DFT results

Q: What does PBE give for TaFeN<sub>2</sub> (11-20) [P-6m2, No. 187] (film 8.8 angstroms in thickness)?
A: The magnetic moment per atom is 0.61 μ_B/atom.